DFT results

Q: What does MACE-MPA-0 (machine-learned potential) give for Heusler TiFe2Sn in Fm-3m, no. 225 (strained +5.4% in shear between [001] and [110])?
A: The energy difference ΔE with respect to the unstrained lattice is 13.24 meV/atom and the shear stress τ is 5.727 GPa.